We ran r²SCAN+rVV10 on Bi1 Li5 Sn2 in P4/mmm and found that its incompressibility is 36 GPa.
As measured, B2 Ta1 (hexagonal, P6/mmm) has a formation enthalpy of -209.2 kJ/mol (298 K). We ran r²SCAN on B2 Ta1 in P63/mmc and found that its formation enthalpy is -0.29 eV per atom.
When WO2 in P63/mmc is calculated with HSE, the calculated energy band gap is 1.68 eV.
We ran r²SCAN on In1 Sc1 Se1 Te1 in R3m and found that its calculated E_g^dir is 0.57 eV.